LDA gives ordered Sn2HgS1.5Te1.5 in Pm (remark: doubtful: it includes the strain energy of another functional's geometry) a ΔH_f of -0.31 eV/atom.

HSE06 gives the magnesium silver chloride MgAgCl3 in R-3 a ΔH_f of -1.42 eV/atom.